Computed values

Q: What does DFT-PBE give for Cs2UO4 (space group I4/mmm)?
A: The computed bandgap is 1.84 eV.